Crystal & Symmetry & Case & Theory & Remark & Result \\
\hline
the reaction CH3CH2OH* → CH3CHOH* + H* on Ir(111) precovered with 1.9 (MeCp) per nm² & - & 1.61 nm² cell & rev-vdW-DF2 & this method missed its lab check on clean surfaces' barriers & transition-state energy relative to the adsorbed reactant 0.64 eV; activation energy of the reverse reaction from the separately adsorbed products 0.82 eV \\
Ni$_2$Al$_3$ & P$\bar{3}$m1, #164 & manganese-on-aluminum substitution, lowest-energy inequivalent site & optB86b-vdW on r2SCAN geometries & not checked against measurements & solution energy of Mn relative to bulk Mn and bulk Al 1.51 eV \\
baddeleyite-type HfO$_2$ & - & interstitial lithium atom & HSE06 & a lower state may be missing; the carriers may be the host's own; the host's gap may be too narrow; this method missed its lab check & E$_c$ − ε(+1/0) 0.28 eV \\
3C-SiC & F$\bar{4}$3m, #216 & interstitial manganese atom, defect charge +2, spin magnetic moment 5 μ$_B$ & PBEsol (partly with r2SCAN force constants) + T-matrix & not checked against measurements; the defect's scattering is probably a little low; a charged defect's resonance can depend on the cell's size; leaves out scattering by the defect's spin or reorientation & lowest resonant phonon-scattering frequency, sharp or broad, from the scattering phase shifts 6.7 THz \\
BeSe & F$\bar{4}$3m, #216 & tensile loading in the [100] direction, uniaxial stress state & RPBE & past the first instability in r2SCAN & true stress in tension at 30% strain 26.7 GPa; true stress in tension at 32.5% strain 28.0 GPa; true stress in tension at 35% strain 29.1 GPa; true stress in tension at 37.5% strain 30.1 GPa; true stress in tension at 40% strain 30.8 GPa; true stress in tension at 42.5% strain 31.4 GPa \\
amorphous ternary oxide containing indium and zinc in a mole ratio of 5 to 1 & - & O atom (bonded to 3 In and 1 Zn; 2.85 Å from the defect) at interstitial H (charge -1; as H on metal; nearest metals In at 1.9 Å, In at 1.9 Å, In at 3.1 Å, In at 3.3 Å and Zn at 3.4 Å) & r²SCAN & not checked against measurements; a learned potential made the glass; usually not the lowest form at this charge; without the cell's charged background, about 0.2 eV higher per unit of positive charge; with the core hole its sign may differ & initial-state O 1s core-level shift (CLS) from the mean O binding energy in the defect-free film -0.19 eV; initial-state O 1s core-level binding energy shift relative to the same atom in the defect-free structure -0.28 eV \\
the reaction MoH2Cp2* → MoH2(cyclo[CCHCHCHCH])(Cp)* + H* on Mo(321) precovered with 1.8 (Cp) per nm² & - & 1.67 nm² cell & rev-vdW-DF2 & this method missed its lab check on clean surfaces' barriers & transition-state destabilisation relative to the clean surface, both energies referenced to the gas (positive = less stable) 1.38 eV \\
corundum (Al$_2$O$_3$) & - & carbon-on-oxygen substitution complexed with an oxygen vacancy, C1 geometry, q = -1 & r²SCAN & - & average distance between the defect C atom and 4 neighboring Al atoms 1.877 Å; total spin moment m$_{spin}$ 1 μ_B \\
gaseous VCpF & - & name: (cyclopentadienyl)fluorovanadium & ωB97M-V//ωB97X-D3(BJ) & not checked against measurements & vertical ionisation energy (VIE) 7.43 eV; adiabatic ionization energy 7.27 eV \\
gas-phase protolysis Ni(Me-amd)2 + HI → Ni(Me-amd)I + HMe-amd & - & HMe-amd: N,N'-dimethylacetamidine, Me-amd: N,N'-dimethylacetamidinate & ωB97X-D3(BJ) & - & length of the reacting Ni–N bond in the first reactant 1.92 Å; Mayer bond order of the first reactant's reacting nickel–nitrogen bond 1.21; q(Ni) (Hirshfeld, reactant 1) 0.18 e; reacting H-I bond distance in reactant 2 1.61 Å; Mayer bond order in reactant 2 of the H–I bond involved in the reaction 0.99 \\
RhSi & Pnma, #62 & Co impurity, element-rich limits at μ$_i$ = μ$_i$(pure element) or where a vacancy formation energy reaches zero, other compounds neglected & optB86b-vdW on r2SCAN geometries & the same calculation in r2SCAN missed its lab check & Q (V_Si mechanism, equilibrium, Rh-rich, from the most stable site) 2.52 eV; equilibrium activation energy for diffusion by the Si vacancy mechanism, relative to its most stable site (Si-rich limit) 7.22 eV \\
GaAs & - & tin-on-gallium substitution complexed with a gallium vacancy, charge -1, spin 1/2, about C1 symmetry, nucleus: As with 3 Ga at 2.45 to 2.46 Å, with the most spin & HSE06 & probably depends on the cell's size; sensitive to the k-mesh; the isotropic part lacks core polarization; in a test radical the isotropic part was over 25% off the all-electron value & ⁷⁵As isotropic hyperfine coupling constant a$_{iso}$ 399 MHz; ⁷⁵As dipolar hyperfine coupling A$_{dip}$ (A∥ = A$_{iso}$ + 2A_dip) 156 MHz \\
tungsten interstitial in amorphous HfO$_2$ & - & charge state +2, averaged over the lowest-energy site in each cell & r²SCAN & this method missed its lab check; a learned potential made the glass & nearest-neighbour distance from W 2.00 Å \\
an extra N atom in amorphous Ta50Si20N30 & - & in one cell, at the most stable site, with nearby atoms Ta 1.95, Ta 2.08, Ta 2.16, Ta 2.17 Å away, without zero-point energy & PBEsol on rescaled r2SCAN geometries & not checked against measurements; the glass itself settled at a site, which makes this unsure; a learned potential made the glass & solution energy per atom at the most stable site relative to N$_2$ gas -1.77 eV \\
reaction Al(Me-amd)Cl2* → Al(Me-amd)Cl* + Cl* on Al/Cu-terminated η2-CuAl(001) (axes b < c < a) & - & Me-amd: N,N'-dimethylacetamidinate & r2SCAN+rVV10//rev-vdW-DF2 & the same calculation in rev-vdW-DF2 missed its lab check & transition-state energy relative to the adsorbed reactant 0.46 eV; apparent activation energy relative to the gas-phase reactant -1.74 eV \\
the reaction HCOOH* → COOH* + H* on Rh(111) precovered with 2.5 Me-amd per nm² & - & 1.57 nm² cell, Me-amd: N,N'-dimethylacetamidinate & rev-vdW-DF2 & this method missed its lab check on clean surfaces' barriers; the barrier may be too high, as the path starts above the reactants' lowest state; the clean surface's value is doubtful; the clean surface's cell may differ in width & transition-state destabilisation relative to the clean surface, both energies referenced to the gas (positive = less stable) -0.20 eV \\
amorphous In2O3 & - & O atom (bonded to 3 In; 3.80 Å from the defect) at an O vacancy (charge +2; the missing O was bonded to 4 In; nearest metals In at 2.2 Å, In at 2.6 Å, In at 2.7 Å, In at 2.8 Å and In at 3.6 Å) & LAK on r2SCAN geometries & such values missed their lab check; a learned potential made the glass; includes a lasting rearrangement of the glass; the sign means little, as η is near 1 & oxygen-17 quadrupolar coupling C_Q 3.71 MHz \\
gas-phase protonolysis CuI + (CH3)2NNH2 → Cu(CH3N(CH3)NH) + HI & - & - & collision-limit rate theory on ωB97M-V//ωB97X-D3(BJ) & this method missed its lab check on rates; no saddle was found, and the real rate may be far lower; the pair may be trapped as a complex & upper limit to log₁₀ k at 100 °C (high-pressure limit, k in cm³ molecule⁻¹ s⁻¹) -33.1; upper limit to log₁₀ k at 200 °C (high-pressure limit, k in cm³ molecule⁻¹ s⁻¹) -28.1; upper limit to log₁₀ k at 300 °C (high-pressure limit, k in cm³ molecule⁻¹ s⁻¹) -24.9; upper limit to log₁₀ k at 400 °C (high-pressure limit, k in cm³ molecule⁻¹ s⁻¹) -22.7 \\
gaseous Pt(CO)2(NMe3) & - & name: dicarbonyl(trimethylamine)platinum & binary-encounter-Bethe (BEB) theory on Hartree-Fock orbitals with an ωB97M-V threshold & not checked against measurements & k$_{ion}$ (Maxwellian electrons, k$_{BT}$ = 2 eV) 6.9e-16 m³/s; k$_{ion}$ (Maxwellian electrons, k$_{BT}$ = 3 eV) 4.6e-15 m³/s; k$_{ion}$ (Maxwellian electrons, k$_{BT}$ = 5 eV) 2.7e-14 m³/s; k$_{ion}$ (Maxwellian electrons, k$_{BT}$ = 10 eV) 1.4e-13 m³/s \\
Ge(111), with one H on each top Ge atom & - & etch step (*Ge)SiH2(OH) + HF(g) → *GeH + SiH2F(OH)(g) (HF breaking the last Si-Ge back bond), 1.25 nm² cell & HSE06-D3(BJ)//r2SCAN+rVV10 with a CCSD(T) cluster correction & r2SCAN+rVV10 missed its lab check on barriers & activation energy from the adsorbed state 1.80 eV; saddle-point energy relative to the separated-reactant asymptote 1.44 eV; reverse barrier from the adsorbed products 2.74 eV \\
hydrolytic cleavage of the Ge–O bond in a Ge(OH)$_3$-OSiH$_3$ cluster representing the oxide of SiGe in water & - & in neat water with 6 additional explicit waters, associative route & r2SCAN-D4/SMD//B3LYP-D4 & this method missed its lab check; in ωB97M-V/SMD it lies below a neighboring minimum, so is no barrier from that side & G(TS1) − G(separated reactants) for Ge–O formation at 25 °C 17.4 kJ mol⁻¹; Gibbs free energy change from the isolated reactants to the second transition state (hydrogen transfer) at 25 °C 14.3 kJ mol⁻¹ \\
gaseous Mn(OH)(acac) & - & name: (acetylacetonato)(hydroxo)manganese & ωB97M-V//ωB97X-D3(BJ) & - & cation energy change on optimisation from the neutral molecule's geometry -1.03 eV \\
interstitial O near the interface of SiO2 on Si(110) & - & 4.8 Å into the amorphous SiO2 from interface 1, bonded to 2 Si at charge 0, bonded to 2 Si at charge -2 & TASK & one site in one model; a metastable level in HSE06; the defect moves or rebonds away from this site; its depth differs with its charge; the same calculation in HSE06 missed its lab check & ε(0/-1) − E$_{VBM}$, Si 0.45 eV \\
B adsorbed on Al-terminated Al$_3$Ti(110) & - & most favorable site, 1.4 B atoms nm⁻² & RPBE on rescaled rev-vdW-DF2 geometries & the same calculation in rev-vdW-DF2 missed its lab check on pure metals & E$_{ad}$ of B with μ_B = E(BH$_3$) − (3/2) E(H$_2$) (gas-phase molecules, negative if exothermic) 0.51 eV \\
gaseous Ru(HCOO)F4 & - & - & ωB97X-D3(BJ) & - & μ$_{tot}$ 4.01 D \\
SiO$_2$(101) (α-cristobalite, single SiOH: 4.9 nm⁻²) & - & Mn atom (in CHMnO2; bonded to O, and to 3 O of the surface) of the adsorbed product of the step O-Mn(EtCp)* + HCOOH → O-Mn(O2CH)* + EtCpH (earlier: Mn(EtCp)2 binds at O-H and loses EtCp as EtCpH), adsorbed at an areal density of 0.61/nm² & r2SCAN on r2SCAN+rVV10 geometries & the product may have lower forms; less sure, as electrons probably drifted into a level that the hole pulls down & final-state Bader charge of Mn, including the core-hole charge 1.75 e; local spin magnetic moment on Mn in the core-hole state 3.84 μ_B; screening electrons gained by the adsorbate with the core hole (Bader count, which overstates charge transfer) 0.57 \\
PtAl$_2$ & Fm$\bar{3}$m, #225 & fluorite structure, uniaxial compression along [111], other stress components relaxed & r²SCAN & - & compressive true stress σ$_{true}$ at 0.8% compressive strain 1.10 GPa; compressive true stress σ$_{true}$ at 2% compressive strain 2.65 GPa; compressive true stress σ$_{true}$ at 4% compressive strain 5.63 GPa; compressive true stress σ$_{true}$ at 6% compressive strain 8.92 GPa \\
gas-phase abstraction Rh(EtCp)(chd) + OH → Rh(cyclo[C(CH2CH2)CHCHCHCH])(chd) + H2O & - & chd: 1,3-cyclohexadiene & PW6B95-D3(BJ)//ωB97X-D3(BJ) & the same calculation in ωB97M-V missed its lab check on activation energies & ΔH‡(298 K) relative to separated reactants on the doublet surface -19.4 kJ mol⁻¹ \\
cubic CdS & F$\bar{4}$3m, #216 & gadolinium-on-cadmium substitution & HSE06 + a hydrogenic model with r2SCAN's band mass & this method missed its lab check; 4f levels left out & ε(+1/0) − E$_v$ 2.08 eV; E$_c$ − ε(+1/0) 0.03 eV \\
In-Ga-Zn oxide (amorphous, 5:1:3 metal atomic ratio) & - & O atom (neighbours Zn at 1.93 Å (which has 4 O), In at 2.15 Å (6 O), In at 2.17 Å (5 O), In at 2.22 Å (5 O)), pristine, quenched model 2, 1 eV broadening, energies calibrated against the measured ZnO peak & r2SCAN with a full core hole & such values missed their lab check; a learned potential made the glass & photon energy at which the O K-edge absorption cross section first reaches 0.25 Mb 531.69 eV; O K-edge XAS centroid (528–548 eV) 538.39 eV; E$_{peak}$ (O K-edge XAS, peak 1 of 4) 533.2 eV; absorption peak position E$_{peak}$ at the O K edge (peak 2 of 4) 535.0 eV; energy of the 3rd of 4 peaks in the O K-edge XAS spectrum 537.5 eV; O K-edge NEXAFS peak position (4th of 4) 539.9 eV \\
amorphous In-Ga oxide (In:Ga = 2:1) & - & O atom (neighbours Ga at 1.87 Å (which has 4 O), Ga at 1.91 Å (4 O), In at 2.33 Å (6 O), In at 2.37 Å (7 O); 3.96 Å from the defect) at an O vacancy (charge 0; the missing O was bonded to 3 In and 1 Ga; nearest metals In at 2.0 Å, In at 2.1 Å, In at 2.1 Å, Ga at 2.3 Å and Ga at 4.0 Å) & r2SCAN with a full core hole & such values missed their lab check; a learned potential made the glass; it may ionize in a larger cell & O K-edge onset energy relative to that of the same atom in the defect-free cell 0.48 eV; defect-induced shift of the same atom's O K-edge absorption centroid 0.19 eV \\
4H-SiC (P63mc) with Mg on 1.56% of the C sites (7.6×10²⁰ cm⁻³) & - & periodic array of neutral dopants, site beside 4 Si (hexagonal), at the undoped r2SCAN lattice, site symmetry m, no spin-orbit coupling & TASK on r2SCAN geometries & not checked against measurements; another form is close in energy, and other methods may prefer it; one dopant per cell can't show mixed charge states & free carriers per dopant in the host bands 0.00 \\